| Formula | Symmetry | System | Theory | Remark | Result |
|---|---|---|---|---|---|
| BLaMn2Si2 | P4/mmm, No. 123 | substitutional gallium impurity at the silicon site, 1/8 substitution | r²SCAN | doubtful | near-Fermi-level density of states (DOS, window half-width ≈ 0.4 eV) 0.377 states/eV per atom; degree of spin polarisation around E_F 1.15 %; total magnetic moment per cell 7.617 μ_B |
| AuGa5Ti6 | Immm, No. 71 | substitutional tantalum impurity at the titanium site (next to 2 Au, 6 Ga and 4 Ti), 1/18 substitution | PBEsol | - | near-Fermi-level density of states (DOS, window half-width ≈ 0.4 eV) 0.795 states/eV per atom |
| CoMg6Sn2 | P-62m, No. 189 | substitutional aluminum impurity at the magnesium site (13-fold site), 1/18 substitution | HSE03 | - | near-Fermi-level density of states (DOS, window half-width ≈ 0.4 eV) 0.323 states/eV per atom |
| NbRhTaTi | P4mm, No. 99 | - | vdW-DF-cx | - | near-Fermi-level density of states (DOS, window half-width ≈ 0.4 eV) 0.823 states/eV per atom |
| In4Mg5Pd4 | P-1, No. 2 | - | HSE06 | - | near-Fermi-level density of states (DOS, window half-width ≈ 0.4 eV) 0.222 states/eV per atom |
| B6MoZr2 | P6/mmm, No. 191 | neutral boron vacancy, simulation box of 27 atoms | r²SCAN | - | near-Fermi-level density of states (DOS, window half-width ≈ 0.4 eV) 0.278 states/eV per atom |
| GaMn2Zn5 | Pbam, No. 55 | substitutional indium impurity at the gallium site, 1/4 substitution | BEEF-vdW | - | near-Fermi-level density of states (DOS, window half-width ≈ 0.4 eV) 0.462 states/eV per atom; degree of spin polarisation around E_F -16.33 %; total magnetic moment per cell 20.34 μ_B; largest atomic spin magnetic moment 2.780 μ_B |
| Hf2MoN6Zr3 | P31m, No. 157 | - | PBEsol | - | near-Fermi-level density of states (DOS, window half-width ≈ 0.4 eV) 0.368 states/eV per atom |
| antiperovskite CNi3Zn | - | substitutional boron impurity at the carbon site, 1/8 substitution | PBEsol | - | near-Fermi-level density of states (DOS, window half-width ≈ 0.4 eV) 0.682 states/eV per atom |
| As2In5N2P | Cm, No. 8 | - | r²SCAN | - | near-Fermi-level density of states (DOS, window half-width ≈ 0.4 eV) 0.033 states/eV per atom |
| C4HfSi2Ta | P3m1, No. 156 | substitutional nitrogen impurity at the carbon site (next to 3 Hf and 1 Ta), 6.25% N doping | r²SCAN | - | near-Fermi-level density of states (DOS, window half-width ≈ 0.4 eV) 0.226 states/eV per atom |
| Sc7Hf2 | P-31m | Y substituting for Sc (next to 2 Hf and 10 Sc), 14.3% Y | PBEsol | - | near-Fermi-level density of states (DOS, window half-width ≈ 0.4 eV) 1.506 states/eV per atom |
| B2Ca3Ni7 | C2/m, No. 12 | substitutional cobalt impurity at the nickel site (12-fold site), 1/21 substitution | r²SCAN | - | near-Fermi-level density of states (DOS, window half-width ≈ 0.4 eV) 0.470 states/eV per atom |
| Al2GaZr | P4/mmm, No. 123 | - | LAK | - | near-Fermi-level density of states (DOS, window half-width ≈ 0.4 eV) 0.416 states/eV per atom |
| PtRuScSn | I-4m2, No. 119 | substitutional germanium impurity at the tin site, 1/8 substitution | TPSS | - | near-Fermi-level density of states (DOS, window half-width ≈ 0.4 eV) 0.291 states/eV per atom |
| AlB2-type scandium diboride | P6/mmm, No. 191 | substitutional gallium impurity at the scandium site, 5.56% Ga doping | HISS | - | near-Fermi-level density of states (DOS, window half-width ≈ 0.4 eV) 0.194 states/eV per atom |